First-principles data

When the point defect Si_Be in wurtzite beryllia (defect charge +2, conc. 1E20 cm-3, w/o free-carrier scattering, directional avg.) is calculated with r2SCAN + T-matrix and Boltzmann transport (remark: this method missed its lab check on dopants that give free carriers; the defect's scattering is probably a little low), the κ_L at 200 K is 312 W/(m K), the κ_L at 400 K is 145 W/(m K) and the κ_L at 600 K is 98.8 W/(m K).

When an In atom (bonded to 5 O and 1 H; to 6 O without the defect; 2.31 Å from the defect) at an O vacancy holding one H (charge +1; as H on metal; the missing O was bonded to 3 In and 1 Zn; nearest metals In at 2.0 Å, Zn at 2.5 Å, In at 2.6 Å, In at 2.8 Å and In at 3.0 Å) in amorphous In-Zn oxide (In:Zn = 5:1) is calculated with LAK on r2SCAN geometries (remark: such values missed their lab check, which had only other elements; a learned potential made the glass; the sign means little, as η is near 1), the ¹¹⁵In NMR quadrupolar coupling parameter C_Q is 154 MHz.

When the point defect Pb_Bi in ferroelectric SBT is calculated with DD-RSH-CAM (remark: this charge state isn't settled), the d_min(Pb–O), q = +1 is 2.08 Å, the Pb dopant offset from the lattice site at q = +1 is 0.32 Å, the d_min(Pb–O), q = -1 is 2.34 Å and the Pb dopant offset from the lattice site at q = -1 is 0.18 Å.

We ran binary-encounter-Bethe (BEB) theory on Hartree-Fock orbitals with an ωB97M-V threshold on gaseous SiMe2I2 (name: diiododimethylsilane) (remark: not checked against measurements) and found that its peak value of the total electron ionisation cross-section Q_ion is 18.9 Å² and its electron ionization (EI) cross-section peak energy is 60 eV.

We ran r²SCAN on Cl solute at the Σ7(21-30)[0001] STGB in hcp Ru (solute on the most highly compressed Ru site, 0.61 nm² of boundary per solute atom) (remark: this method missed its lab check; the solute relaxes over 1 Å off that site) and found that its segregation energy from substitutional solution in bulk ruthenium (negative when the solute is bound) is -2.15 eV.

We ran GGA-PBEsol on Ni segregant at the Ti-terminated Ru(0001)/TiN(111) coincidence interface (one solute per 1.01 nm² of interface, lattice-matched at 16:13 surface cells with a 13.9° twist, mismatch strain of 0.3% and 0.3% taken up by TiN) (remark: the same calculation in r2SCAN missed its lab check; an idealized interface, with no sites tried inside the TiN; the conductor would break within itself first) and found that its Δ(2γ_int) per solute atom in the Rice-Wang model, solute on the Ru fracture surface (negative = embrittling) is 0.17 eV.

We ran dielectric-dependent range-separated hybrid r2SCAN on Au_Se defect in a free-standing InSe monolayer and found that its favoured charge state q for E_F in the middle of the gap is 1 e, its most positive stable charge state is 1 e and its most negative stable charge state is -1 e.

We ran LAK on r2SCAN geometries on a Ga atom (neighbours O at 1.84, 1.86, 1.86 and 1.88 Å; nearest metal Zn at 2.96 Å; 2.57 Å from the defect) at interstitial H (charge 0; as H on metal; nearest metals Zn at 1.7 Å, In at 2.4 Å, Ga at 2.5 Å, Ga at 2.6 Å and In at 3.0 Å) in InGaZnO4 quenched into the amorphous state at 3 K ps⁻¹ (remark: a learned potential made the glass; the isotropic part lacks core polarization; this form is never the stable one in HSE06) and found that its isotropic average Tr(A)/3 of the ⁶⁹Ga hyperfine tensor is -28.7 MHz, its principal hyperfine parameter A_ii(⁶⁹Ga), smallest by absolute value is -28.0 MHz, its ⁶⁹Ga hyperfine coupling A_yy (intermediate-magnitude principal value) is -28.9 MHz and its principal ⁶⁹Ga HFCC (largest in magnitude) is -29.2 MHz.

When the point defect Ni_Al in sapphire (aluminium oxide) (charge +1, defect conc. 1E20 cm-3, w/o free-carrier scattering) is calculated with PBEsol (partly with r2SCAN force constants) + T-matrix and Boltzmann transport (remark: the same calculation in r2SCAN missed its lab check on dopants that give free carriers; the defect's scattering is probably a little low), the lattice thermal conductivity perpendicular to the c axis at 300 K is 33.0 W/(m K) and the lattice thermal conductivity along the c axis at 300 K is 33.6 W/(m K).

When a surface Ti atom (bonded to 8 Si, and to I of the adsorbate; level with the adsorbate-free surface's top heavy atom; one of 2 alike) beside intact adsorbed SiH2I2 on TiSi2(001) (Strukturbericht C54, clean surface) (adsorbed at a surface density of 0.64 × 10¹⁴ per cm²) is calculated with RPBE ΔSCF on r2SCAN+rVV10 geometries (remark: its lab check passed, but had no case like this; the thin slab distorts; the surface is metastable, as it has a lower form; its calibration, in a metal, may not carry over; at best metastable, as a reacted form is lower), the BE(Ti 2p3/2) relative to the Fermi edge with single-line experimental calibration is 453.84 eV.

We ran B2GP-PLYP-D3(BJ)//ωB97X-D3(BJ) on the reaction Ir(CO)(g) + e⁻ → Ir⁺(g) + CO(g) + 2e⁻ (remark: not checked against measurements; a ground state's spin is unsure) and found that its E_th (thermochemical, 0 K) is 11.73 eV.

We ran r2SCAN+rVV10 on interstitial Ru in As2Se3 [C2/m] (remark: this charge state isn't settled) and found that its d_min(Ru–As), q = -2 is 2.35 Å and its d_min(Ru–As), q = -4 is 2.25 Å.

We ran PBE0-D3(BJ)//ωB97X-D3(BJ) on the gas-phase dissociative ionization e⁻ + BMeF2 → BF2 + CH3⁺ + 2 e⁻ (remark: not checked against measurements) and found that its E_th (thermochemical, 0 K) is 14.56 eV.

We ran transition-state theory on HSE06-D3(BJ)//r2SCAN+rVV10 on the reaction [C6H6N]* + HfCl4 → Cl* + [C6H6N]HfCl3 at a full inhibitor layer of aniline (bound by aniline + OH* → C6H6N* + H2O; 4.2 per nm²) on Cu2O(100) with 5.6 bridging OH per nm² (a model of copper's native oxide) (1.43 nm² cell, gas at 10 Pa) (remark: not checked against measurements; from a constrained structure, not a true saddle; in the adsorbed product the ligand only bridges to the surface; with estimated vibrations) and found that its log k_b (base 10, backward reaction, s⁻¹) at 250 °C is 7.5.

When the gas-phase silylation TiCpCl3 + SiH4 → Ti(SiH3)Cl3 + CpH is calculated with transition-state theory with Eckart tunneling on r2SCAN-D4//ωB97X-D3(BJ) (remark: not checked against measurements), the log10 k at 100 °C (high-pressure limit, k in cm³ molecule⁻¹ s⁻¹) is -48.1, the log10 k at 200 °C (high-pressure limit, k in cm³ molecule⁻¹ s⁻¹) is -40.9, the log10 k at 300 °C (high-pressure limit, k in cm³ molecule⁻¹ s⁻¹) is -36.1 and the log10 k at 400 °C (high-pressure limit, k in cm³ molecule⁻¹ s⁻¹) is -32.7.

We ran RPBE//rev-vdW-DF2 on the reaction Mo(NH2)Cp2* → Mo(NH2)(Cp)* + (Cp)* on Mo/N-terminated β-Mo2N(001) and found that its intrinsic activation energy of the surface step, from the adsorbed reactant is 0.73 eV.

When oxygen vacancy in amorphous In–Ga–O (In:Ga = 1:2) (180-atom supercell, sample 7) is calculated with HSE (remark: a learned potential made the glass; not checked against measurements; the RPA puts such levels lower in energy), the defect level +2/0 below E_C (positive = below the CBM), with each charge state at its minimum-energy site is -0.20 eV.

We ran DD-PBE0 on HSE06 geometries on a nearest-neighbor V_O–V_O pair in monoclinic zirconium oxide (charge +1, spin 1/2, on the O site with 4 Zr at a mean 2.21 Å and the O site with 3 Zr at a mean 2.09 Å, about C1 symmetry, nucleus: Zr with 7 O at 2.05 to 2.28 Å, 6.3 Å from the atom with the most spin) (remark: not checked against measurements; the sign means little, as η is near 1) and found that its quadrupolar coupling constant of ⁹¹Zr is 27.0 MHz.

When the reaction O(surface) + 2 HF(g) → 2 F(surface) + H2O(g) on reconstruction of the F-bearing fluorinated (-111) facet of m-HfO2, with 0.8 O removed per nm² and 2 F put in place of each (1.31 nm² supercell) is calculated with RPBE//r2SCAN+rVV10 (remark: not checked against measurements; a rebuilt layer, which a real surface needn't reach), the average reaction energy from zero to this coverage is -1.08 eV.

When B at the Rh(111)/TiN(111) coincidence interface with Ti-terminated TiN (one solute per 1.00 nm² of interface, lattice-matched at 16:13 surface cells with a 13.9° twist, mismatch strain of -0.4% and -0.4% taken up by TiN) is calculated with r²SCAN (remark: this method missed its lab check; an idealized interface, with no sites tried inside the TiN; the conductor would break within itself first), the change in ideal work of separation per segregant atom, Rice-Wang thermodynamic model, segregant on the TiN fracture surface (negative if embrittling) is 1.22 eV and the change in ideal work of separation per unit area on solute segregation, solute remaining on the TiN surface is 0.20 J/m2.

When a Zn atom (neighbours O at 1.97, 1.99, 2.00 and 2.05 Å; nearest metal Zn at 2.96 Å; 3.71 Å from the defect) at an O vacancy (charge +2; the missing O was bonded to 3 In and 1 Zn; nearest metals Zn at 1.7 Å, In at 2.6 Å, In at 2.7 Å, In at 2.8 Å and Zn at 3.2 Å) in amorphous In-Zn oxide (In:Zn = 1:3) is calculated with HSE06 ΔSCF on r2SCAN geometries (remark: not checked against measurements; a learned potential made the glass; includes a lasting rearrangement of the glass; without the cell's charged background, about 0.2 eV higher per unit of positive charge), the core-electron binding energy shift ΔCEBE of Zn 2p from the Zn mean in the defect-free film is 0.31 eV.

We ran transition-state theory on HSE06-D3(BJ)//r2SCAN+rVV10 on the reaction MeSH → SMe* + H* (by S-H scission, opening one of the surface's Si-N bonds; MeSH = methanethiol) on non-crystalline Si3N4 with 4.3 surface NH2 and 4.3 surface NH per square nanometer (supercell area 1.16 nm², p_gas = 10 Pa) (remark: r2SCAN+rVV10 missed its lab check on sticking probabilities; its edge-sharing tetrahedra may be unusually reactive; one patch of a glass that a learned potential made; the slab has a lower form; with estimated vibrations) and found that its activation energy for reaction out of the adsorbed state from the Arrhenius equation at 250 °C is 0.70 eV, its log10 of the rate constant from the adsorbed state in s⁻¹ at 250 °C is 6.4, its log k_b (base 10, backward reaction, s⁻¹) at 250 °C is 7.9 and its lg(r_f / s⁻¹) per site, reverse reaction excluded, T = 250 °C is 0.7.

When the reaction dmap* + H2O* → Hdmap* + OH* on Ni(111) (Hdmap: 1-dimethylamino-2-propanol, dmap: 1-dimethylamino-2-propoxide) is calculated with rev-vdW-DF2, the oxygen-hydrogen distance in the activated complex (bond being broken) is 1.38 Å, the forming O-H bond distance at the TS is 1.08 Å, the transition-state imaginary-mode wavenumber with immobile slab atoms, sign dropped is 53 1/cm, the Q_ads^TS (Bader, net) is -0.50 e and the ΔZPE‡ (forward) is -0.05 eV.

When the reaction O-H* + Hf(NEtMe)4 → O-Hf(NEtMe)3* + HNEtMe (Hf(NEtMe)4 = tetrakis(ethylmethylamido)hafnium) at a full inhibitor layer of (dimethylamino)trimethylsilane (bound by SiMe3(NMe2) + H* → SiC3H9* + C2H7N; 2.8 per nm²), less one molecule per cell, on a-SiO2 (4.1 OH/nm²) (supercell area 1.45 nm², p_gas = 10 Pa) is calculated with transition-state theory on ωB97M-V//r2SCAN+rVV10 (remark: not checked against measurements; from a constrained structure, not a true saddle; one patch of a glass that a learned potential made; the slab has a lower form; with estimated vibrations), the activation energy for reaction out of the adsorbed state from the Arrhenius equation at 250 °C is 0.32 eV, the log10 of the rate constant from the adsorbed state in s⁻¹ at 250 °C is 5.6, the log k_b (base 10, backward reaction, s⁻¹) at 250 °C is -2.6 and the log10 of the reaction probability per surface collision at 250 °C is -6.9.